gas-phase dissociation SnMe3(NHMe) → SnMe3 + NHMe by r²SCAN-D4//ωB97X-D3(BJ) (remark: not checked against measurements) -> dissociation energy at 0 K 2.69 eV
gas-phase bond fission of BH$_2$(AsH$_3$) yielding BH(AsH$_3$) + H by r²SCAN-D4//ωB97X-D3(BJ) (remark: not checked against measurements; a ground state's spin is unsure; a species has a lower, rearranged form; the neutral has a lower form) -> dissociation energy at 0 K 4.10 eV
gas-phase dissociation BMe2(OAc) → BMe2 + OAc by PBE0-D3(BJ)//ωB97X-D3(BJ) (remark: not checked against measurements) -> dissociation energy at 0 K 5.48 eV
gas-phase dissociation Hdmamp → CH2NMe2 + (CH3)2COH, parent molecule: 1-dimethylamino-2-methyl-2-propanol by ωB97M-V//ωB97X-D3(BJ) (remark: not checked against measurements) -> dissociation energy at 0 K 3.22 eV
separation of gas-phase Hf(NH$_3$) into neutral Hf and NH$_3$ fragments by ωB97M-V//ωB97X-D3(BJ) (remark: not checked against measurements; an atom's spin-orbit lowering may be too small) -> dissociation energy at 0 K 0.52 eV
gas-phase dissociation GeEt2 → GeEt + C2H5 by CCSD(T)//ωB97X-D3(BJ) (remark: not checked against measurements) -> dissociation energy at 0 K 2.59 eV
gas-phase bond fission of LuH$_2$ yielding LuH + H by PBE0-D3(BJ)//ωB97X-D3(BJ) (remark: not checked against measurements) -> dissociation energy at 0 K 2.32 eV
gas-phase bond fission of VOBr$_2$ yielding VBr$_2$ + O by PBE0-D3(BJ)//ωB97X-D3(BJ) (remark: not checked against measurements) -> dissociation energy at 0 K 5.50 eV
the gas-phase dissociation NbF5(C2H4) → NbF5 + C2H4 by ωB97M-V//ωB97X-D3(BJ) (remark: not checked against measurements) -> dissociation energy at 0 K 0.37 eV
gas-phase dissociation SH(OMe) → SH + OCH3 by r²SCAN-D4//ωB97X-D3(BJ) (remark: not checked against measurements) -> dissociation energy at 0 K 2.30 eV
gas-phase dissociation AlCl3(SMe2) → AlCl2(SMe2) + Cl by B2GP-PLYP-D3(BJ)//ωB97X-D3(BJ) (remark: not checked against measurements) -> dissociation energy at 0 K 5.23 eV
reaction Nb(SH)$_4$(g) → Nb(SH)$_3$(g) + SH(g) by r²SCAN-D4//ωB97X-D3(BJ) (remark: not checked against measurements) -> dissociation energy at 0 K 3.52 eV
gas-phase bond fission of MoF$_4$(NH$_2$) yielding MoF$_3$(NH$_2$) + F by B2GP-PLYP-D3(BJ)//ωB97X-D3(BJ) (remark: not checked against measurements) -> dissociation energy at 0 K 4.65 eV
gas-phase dissociation Sn(iPr)(NMe2)3 → Sn(NMe2)3 + iPr by ωB97M-V//ωB97X-D3(BJ) (remark: not checked against measurements) -> dissociation energy at 0 K 2.40 eV
gas-phase dissociation SiF3(hfac) → SiF3 + hfac, hfac: hexafluoroacetylacetonato by PBE0-D3(BJ)//ωB97X-D3(BJ) (remark: not checked against measurements) -> dissociation energy at 0 K 4.45 eV
gas-phase dissociation GeMe3(NHMe) → GeMe3 + NHMe by r²SCAN-D4//ωB97X-D3(BJ) (remark: not checked against measurements) -> dissociation energy at 0 K 3.21 eV
gas-phase dissociation Ga(EtCp)Me → GaMe + EtCp by B2GP-PLYP-D3(BJ)//ωB97X-D3(BJ) (remark: not checked against measurements) -> dissociation energy at 0 K 1.31 eV
gas-phase bond fission of AsHCl$_2$ yielding AsCl$_2$ + H by B2GP-PLYP-D3(BJ)//ωB97X-D3(BJ) (remark: not checked against measurements) -> dissociation energy at 0 K 2.67 eV
gas-phase bond fission of SiH$_3$Cl yielding SiH$_2$Cl + H by B2GP-PLYP-D3(BJ)//ωB97X-D3(BJ) (remark: not checked against measurements) -> dissociation energy at 0 K 3.81 eV
reaction Cu(OAc)$_2$(g) → Cu(OAc)(g) + OAc(g) by r²SCAN-D4//ωB97X-D3(BJ) (remark: not checked against measurements) -> dissociation energy at 0 K 3.83 eV
gas-phase bond fission of MoCl$_2$Br$_3$ yielding MoClBr$_3$ + Cl by r²SCAN-D4//ωB97X-D3(BJ) (remark: not checked against measurements) -> dissociation energy at 0 K 2.01 eV
gas-phase dissociation GeMe3(vinyl) → GeMe2(vinyl) + CH3 by PBE0-D3(BJ)//ωB97X-D3(BJ) (remark: not checked against measurements) -> dissociation energy at 0 K 3.27 eV
gas-phase dissociation LaCl2(OMe) → LaCl2 + OCH3 by B2GP-PLYP-D3(BJ)//ωB97X-D3(BJ) (remark: not checked against measurements) -> dissociation energy at 0 K 4.95 eV
the gas-phase dissociation MoMeF → MoF + CH3 by CCSD(T)//ωB97X-D3(BJ) (remark: not checked against measurements) -> dissociation energy at 0 K 2.42 eV